Computed values

Crystal & Space group & Theory & Result \\
\hline
YScZn4 & P6/mmm & r2SCAN & width of the hyperbolic region 0.00 eV; mean interband ε″ (800–2500 nm) 35 \\
K$_{2}$PaNpSe$_{4}$ & P2/m & r2SCAN+rVV10 & average Bader volume of K 21.2 Å³; average Bader volume of Pa 22.7 Å³; average Bader volume of Np 22.6 Å³; average Bader volume of Se 37.1 Å³ \\
Fe$_{3}$Co$_{4}$Ge & P4/mmm & r2SCAN & zz component of the Co electric-field-gradient tensor in its principal axis system 0.55 ×10²¹ V/m²; EFG asymmetry (Co) 0.69; magnitude of e²qQ/h at the Co site 5.56 MHz; highest-frequency Co NQR line 1.13 MHz; zz component of the Ge electric-field-gradient tensor in its principal axis system 0.77 ×10²¹ V/m²; EFG asymmetry (Ge) 0.00 \\
TlPbCoCl$_{5}$ & C2/c & r2SCAN+U+rVV10 & effective mass of electrons along the crystallographic b axis 18 m₀; electron effective mass in a direction tilted 4 degrees from the a axis 19 m₀ \\
Au$_{2}$Ga$_{2}$Se$_{3}$S & C2 & r2SCAN & E$_{f}$ -0.42 eV/atom \\
La$_{2}$Au$_{3}$Sn$_{6}$ & I4mm & r2SCAN & ε″ (interband, 0.5 eV) 100; ε″ (interband, 0.75 eV) 54; ε″ (interband, 1 eV) 42; ε″ (interband, 1.25 eV) 27; ε″ (interband, 1.5 eV) 26; ε″ (interband, 2 eV) 22 \\
CoNi$_{5}$Ir$_{6}$ & Immm & r2SCAN & E$_{f}$ 0.05 eV/atom \\
TiO(SO4) & Pnma & GW (G0W0 from r2SCAN) & calculated smallest direct gap 4.40 eV; quasiparticle weight at the valence band maximum 0.73; quasiparticle residue at the bottom of the conduction band 0.73 \\
HfCu$_{2}$Zn$_{2}$ & Pmmn & r2SCAN & DOS(E$_{F}$) (with SOC) 0.40 per eV per atom; SOC-corrected cohesive energy 3.49 eV/atom \\
RbTlHgCl$_{4}$ & P2$_{1}$/m & r2SCAN+rVV10 & E$_{f}$ -1.35 eV/atom \\
Bi$_{6}$TiO$_{8}$(PO$_{4}$)$_{2}$ & C2 & r2SCAN shifted to the HSE06 gap & long-wavelength refractive index 2.15; clamped-ion dielectric permittivity ε(∞) 4.63; refractive index at a wavelength of 589 nm 2.21; Δn(λ → ∞) 0.058; double refraction for 589 nm light 0.066; V-number 27 \\
double perovskite Sr$_{2}$ZnWO$_{6}$ & P2$_{1}$/c & r2SCAN & Zn 3d orbital occupancy per atom 9.9; centre of gravity of the occupied Zn 3d states with respect to the top of the valence band -4.06 eV; W 5d orbital occupancy per atom 3.1; centre of gravity of the occupied W 5d states with respect to the top of the valence band -4.32 eV; O 2p orbital occupancy per atom 5.1; centre of gravity of the occupied O 2p states with respect to the top of the valence band -2.25 eV \\
Pd$_{5}$Bi$_{2}$ & C2/m & r2SCAN & DOS(E$_{F}$) (with SOC) 0.42 per eV per atom \\
Sr$_{2}$Cu$_{4}$Ga$_{3}$Al & P$\bar{4}$m2 & r2SCAN & bare intraband plasma frequency ħω_p 5.28 eV; lowest unscreened intraband plasma energy over electric-field directions 3.95 eV; lowest plasmon energy 12.75 eV; Q$_{LSP}$ (−ε′/ε″) at 633 nm 0.97; solar absorptance of an opaque sample 30 %; VLT (10 nm film) 34 % \\
Li$_{2}$CdGeBr$_{6}$ & R3 & r2SCAN+rVV10 & cell volume per atom 25.6 Å³ per atom \\
LaY$_{2}$Cu$_{3}$ & P4/mmm & r2SCAN & ρλ along the worst axis 15.9 ×10⁻¹⁶ Ω m² \\